Calculated properties

Calculations on I-site S (S_I) (4-fold site) in CsI₃ (Pnma) (1 in 24) with GGA-PBE yield a cell spin magnetic moment of 1 μ_B and a largest atomic spin magnetic moment of 0.332 μ_B.